compound; space group; theory; rigidity modulus [GPa]; Young's modulus [GPa]
Cu3Co9O16; C222; r2SCAN; 65; 178
hexagonal Mg3Pt3Zn2; P63/mcm; r2SCAN; 31; 84
cubic Ba2TmNbO6; Fm-3m; r2SCAN+rVV10; 96; 240
Hf2ZrC2; C2/m; r2SCAN; 120; 293